| Compound | Case | Theory | Remark | Result |
|---|---|---|---|---|
| beta-Ga2O3 (010) (clean surface) | Cl atom (bonded to Ga of the surface; accepting an H bond from O) of reacted HCl (split into Cl (on Ga) and H (on O)), surface concentration Γ = 0.73 nm⁻² | r2SCAN+rVV10 | the surface is metastable, as it has a lower form; other products may be lower | bond length Cl-Ga (to the surface) 2.14 Å; hydrogen-bond length from H to its acceptor (accepted from O) 2.19 Å; height above the adsorbate-free surface's top heavy atom 1.5 Å |
| bare (110) face of GaAs | Cl atom (bonded to Ga of the surface) of reacted SiHCl3 (split into Cl2HSi (on As) and Cl (on Ga)), surface concentration Γ = 0.74 nm⁻² | r2SCAN+rVV10 | other products may be lower | bond length Cl-Ga (to the surface) 2.18 Å; height above the adsorbate-free surface's top heavy atom 1.6 Å |